{"formula": "BaLaAl4", "sg": "P6/mmm, No. 191", "case": "temperature: 300", "xc": "PET-MAD, anharmonic (SCPH), on a structure that the potential relaxed and DFT didn't", "static ω_min in the supercell (SCPH, ML potential, T = 300 K) [cm-1]": 43, "SCPH static frequency of the lowest cell-doubling phonon at 300 K with an MLIP [cm-1]": 43, "σ^A(300 K) from SCPH using an ML potential": 0.24, "F_vib(300 K, SCPH, MLIP) [meV per atom]": -25.8, "lowest temperature of dynamical stability from SCPH with an MLIP [K]": 0.0}